Computed values

compound & symmetry & method & in-plane (ab) electron effective mass [m_0] & electron effective mass along c [m_0] \\
\hline
SrBiFeTiO$_6$ & R3 & r2SCAN+U & 6.3 & 14 \\